Calculations on TaMo<sub>8</sub> (I4/mmm) (shear strain of +1.5% between the [001] and [100] directions) with HSE06 yield a near-Fermi-level density of states (DOS, window half-width ≈ 0.2 eV) of 0.392 states/eV per atom, a strain energy per atom of 1.016 meV atom⁻¹ and a σ<sub>shear</sub> of 1.498 GPa.
With PBEsol, we obtain for Li<sub>2</sub>O (Fm-3m) (uniaxial strain ∥ [001]: -1%) a strain energy per atom of 0.684 meV atom⁻¹ and a uniaxial stress σ (positive in tension) of -2.076 GPa.
With optB88-vdW, we obtain for NiTiAl<sub>2</sub> (P3m1) a calculated band gap E<sub>g</sub> of 0.00 eV.
With LDA, we obtain for ZrTi2Ru3 (P4/mmm) a near-Fermi-level density of states (DOS, window half-width ≈ 0.2 eV) of 0.283 states/eV per atom.